Computed values

| crystal | space group | case | functional | result |
|---|---|---|---|---|
| Mo2RuTe4 | P-1 | (001) surface, 14.1 Å film | HSEsol | calculated Eg 0.53 eV |
| NiGeP3 | No. 9 | neutral Ni vacancy defect (VNi), 30-atom cell | DFT (LDA) | mean density of states in a window of roughly ±0.4 eV centred on EF 0.277 states/eV per atom |
| Ir8Pt | No. 12 | - | DFT-PBEsol | mean density of states in a window of roughly ±0.4 eV centred on EF 0.989 states/eV per atom |
| LaAu4AgGa2(11-20) surface | No. 166 | 4.4 Å film | DFT-HSE06 | vacuum work function 3.99 eV |